Formula	Space group	System	Method	Remark	Result
gaseous As(O)H2	-	name: dihydridooxoarsenic	ωB97X-D3(BJ)	-	As-O internuclear distance 1.669 Å; centre-to-ligand As–H distance 1.520 Å; H–As–H interatomic angle 100 °; θ(H–As–O) 107 °
amorphous In-Ga-Zn oxide (In:Ga:Zn = 3:2:1)	-	Zn atom (neighbours O at 1.88, 1.95, 2.01 and 2.28 Å; nearest metal Ga at 2.87 Å; 2.53 Å from the defect) at an O vacancy (charge +2; the missing O was bonded to 2 In, 1 Ga and 1 Zn; nearest metals Zn at 2.5 Å, In at 2.8 Å, Ga at 2.8 Å, In at 3.3 Å and In at 3.5 Å)	HSE06 ΔSCF on r2SCAN geometries	not checked against measurements; a learned potential made the glass; includes a lasting rearrangement of the glass; without the cell's charged background, about 0.2 eV higher per unit of positive charge	ΔBE(Zn 2p) relative to the Zn mean in the defect-free film 0.85 eV
amorphous SiO2 with 4.1 F per nm²	-	etch step (*O)SiF3 + HF(g) + NH3(g) → *OH + NH3(g) + SiF4(g) (HF breaking the last Si-O back bond, with NH3 as the proton's relay; once the site has reacted with 1 HF), at the Si that starts bonded to F at 1.56, F at 1.57, F at 1.57 and O at 1.61 Å, whose 1.61 Å bond breaks, 1.45 nm² cell	rev-vdW-DF2//r2SCAN+rVV10	r2SCAN+rVV10 missed its lab check on barriers; a barrierless path may exist; a higher saddle may lie on the way; a lower adsorbed state, with the proton already passed, may exist; one patch of a glass that a learned potential made; one site of one small amorphous model; the saddle covers only a later part of the step; the surface is metastable, as it has a lower form	activation energy from the adsorbed state 0.09 eV; overall E_a (max. rise from any state to a later one, incl. desorption) 1.04 eV
adlayer of NH₃ on the Si-terminated (111) surface of NiSi₂	-	cell cross-section 1.15 nm^2	harmonic free energies on r2SCAN+rVV10//rev-vdW-DF2	not checked against measurements; rough, and ignores reactions	coverage in equilibrium with 10 Pa of NH₃ at 200 °C 0.0 per nm²; coverage in equilibrium with 10 Pa of NH₃ at 300 °C 0.0 per nm²; coverage in equilibrium with 10 Pa of NH₃ at 400 °C 0.0 per nm²
β-Si₃N₄	-	Si–vacancy complex (Si_N–Va_N), minimum-energy configuration at every charge state	DD-r2SCAN	not checked against measurements	relaxation volume in charge state +1 with the Fermi level at the valence band maximum 10.3 Å3; relaxation volume in charge state +1 with the Fermi level at the conduction band minimum 12.6 Å3
initially bare Ni(111), after adsorbing 9.6 S per nm²	-	removal of one surface atom as Ni(g), 0.62 nm² cell	rev-vdW-DF2//r2SCAN+rVV10	not checked against measurements; a rebuilt layer, which a real surface needn't reach; an upper bound; its electronic state is in doubt	removal energy at the easiest site found, with any ligands taken from the surface 5.04 eV
WOBr₄* → WOBr₃* + Br* on W(110)	-	-	rev-vdW-DF2	this method missed its lab check; no saddle, as the path falls straight to the products; a reactant or product has no intact minimum	barrier along the proposed path, relative to the gas-phase reactant -5.42 eV
initially bare Cu(111), after adsorbing 1.5 H per nm²	-	reaction 1/2 H2(g) → H(surface), 0.66 nm² cell	RPBE//r2SCAN+rVV10	r2SCAN+rVV10 missed its lab check	avg. reaction energy, zero to current coverage -0.06 eV
nitrogen vacancy near the Al₂O₃/GaN(0001) interface	-	GaN (000-1) N-face against Al₂O₃, interface 2, 0.9 Å into GaN, site bonded to 1 Al + 3 Ga	TASK	one site in one model; not converged with the cell's size; the same calculation in HSE06 missed its lab check	Fermi level position above the GaN VBM where the stable charge state changes between +3 and +1 0.27 eV
B(CH₃)₃ + HCOOH → B(CH₃)₂(OCHO) + CH₄ protolysis transition state in the gas phase	-	singlet PES	ωB97X-D3(BJ)	-	unsigned imaginary frequency ν_i 1230 cm-1; Σq_Hirshfeld (atoms of reactant 1) -0.09 e
BHF adsorbed on the Mo (110) facet	-	-	r2SCAN+rVV10//rev-vdW-DF2	the same calculation in rev-vdW-DF2 missed its lab check	formation energy E_f with respect to gaseous BH₃, HF and H₂ -3.26 eV
oxidative reaction of CH3C(O)OOH with the Si–Si linkage of the silicon model cluster Si(SiH₃)₂(OH)–SiH₃ in aqueous medium	-	with 3 extra water molecules treated explicitly, 1 mol L⁻¹ etchant, oxidation via a multistep mechanism	r2SCAN-D4/SMD//B3LYP-D4	this method missed its lab check	Gibbs free energy barrier at 25 °C (largest rise from the reactants or any preceding minimum) 77.8 kJ/mol; log10 of the per-bond transition state theory rate in s⁻¹ at 25 °C in 1 M etchant -0.8
yttrium aluminum garnet (Al₅Y₃O₁₂)	-	Mg incorporated on the Y sublattice (Mg_Y), best-case growth conditions for incorporation, μ_Mg = -4.85 eV and μ_Y = -8.19 eV with the elemental standard states as zero	r2SCAN with HSE06 band edges + a polaron self-interaction correction	not checked against measurements	E_f(q = 0, E_F = E_VBM) 2.27 eV
bare Ru(0001)	-	reaction HfCp(NMe2)3 → C11H22HfN3* + H* (by C-H scission; HfCp(NMe2)3 = (cyclopentadienyl)tris(dimethylamido)hafnium) at a full inhibitor layer of hexanethiol (bound by HexSH → C6H13S* + ½ H2; 5.7 per nm²), 1.57 nm² cell, gas at 10 Pa	transition-state theory on r2SCAN+rVV10	not checked against measurements; from a constrained structure, not a true saddle; the inhibitors move aside, over an unknown barrier; with estimated vibrations	Arrhenius parameter E_a for the rate constant from the adsorbed state at 250 °C 7.10 eV; log10 of the attempt frequency for reaction from the adsorbed state in s⁻¹ at 250 °C 8.4; base-10 logarithm of the unimolecular rate constant from the adsorbed state in s⁻¹ at 250 °C -60.0; log10 of the probability of reaction per gas-surface collision at 250 °C -75.7
gas-phase dissociative electron attachment e⁻ + AsMe2Ph → AsMePh + CH3⁻	-	-	PBE0-D3(BJ)//ωB97X-D3(BJ)	not checked against measurements	thermodynamic energy threshold E_thr at 0 K 2.65 eV
In₃Ni₂	P-3m1	-	r2SCAN with spin–orbit coupling + Boltzmann transport	the same calculation in r2SCAN missed its lab check	ρ_ph along the a axis at 373 K 8.29 uOhm cm; ρ_c(373 K), phonon-limited 12.4 uOhm cm; phonon-limited electrical resistivity at 373 K, averaged over directions 9.31 uOhm cm
the reaction Nb(CH3)* → Nb* + CH3* on Si-terminated NbSi2(10-12)	-	-	optB88-vdW//rev-vdW-DF2	this method puts whole depositions too far uphill; the surface itself rearranges	reaction energy relative to isolated adsorbed species, without coadsorbate interactions -0.07 eV
interstitial oxygen in amorphous gallium zinc oxide (Ga:Zn = 1:2)	-	peroxide site, distances for charge 0: r(Zn–O_a) = 1.92, 2.08 Å, r(Ga–O_b) = 1.88 Å, r(Zn–O_b) = 2.03 Å, E_C − E_F = 0, ref. ½O₂	HSE06	a learned potential made the glass; not checked against measurements, and a related check on crystals missed; one site in one model	E_f (q = 0) 0.95 eV
Ir	Fm-3m	free-standing 0.44 nm diameter [111] nanowire, 7 atoms per repeat	RPBE on rescaled r2SCAN geometries	not checked against measurements	E − E_bulk per atom at 0 K 2.372 eV per atom; excess energy per unit nominal surface area at 0 K 2.85 J/m²
amorphous InGaZnO₄ with a low mass density of 5.24 g cm⁻³	-	O atom (bonded to 1 In and 2 Ga; 3.68 Å from the defect) at an O vacancy (charge +2; the missing O was bonded to 2 Ga and 1 Zn; nearest metals Zn at 2.8 Å, Ga at 3.0 Å, Ga at 3.1 Å, Ga at 3.1 Å and Zn at 3.1 Å)	r2SCAN	such values missed their lab check; a learned potential made the glass; includes a lasting rearrangement of the glass	C_Q (e²qQ/h) of ¹⁷O 4.78 MHz; η (EFG) 0.28
Sb substituting for Si at the coincidence interface of B20 CoSi(001) with Ta-terminated WC-type TaN(0001)	-	one solute per 1.54 nm² of interface, lattice-matched at 8:21 surface cells with a 0° twist, mismatch strain of -0.5% and -1.5% taken up by TaN	PBEsol	the same calculation in r2SCAN missed its lab check; an idealized interface, with no sites tried inside the TaN; the interface was relaxed in a higher electronic state; the conductor would break within itself first	free-surface minus interface segregation energy per solute atom (Rice-Wang, negative = embrittling), with the solute on the TaN fracture surface -0.86 eV
wurtzite GaN alloyed with Zn and Ti at 8.33% and 8.33% of the cation sites, respectively	-	(0001) epitaxial film, 0% biaxial strain, alloy modeled by one Ga₄₀Zn₄Ti₄N₄₈ SQS	r2SCAN	not checked against measurements	stiffened longitudinal acoustic velocity along c 7.81 km/s
non-crystalline Nb₂O₅	-	one H2 molecule, site of lowest insertion energy in one supercell, nearest atom of the unperturbed glass 2.79 Å from its center, tightest contact H–O 2.54 Å	PBE0-D3(BJ) on r2SCAN+rVV10 geometries	not checked against measurements; a learned potential made the glass	insertion energy (from the gas phase, negative when bound) -0.16 eV
dissociative electron attachment to gas-phase Cu(PH₃) giving Cu⁻ + PH₃	-	-	CCSD(T)//ωB97X-D3(BJ)	not checked against measurements	thermodynamic energy threshold E_thr at 0 K -0.75 eV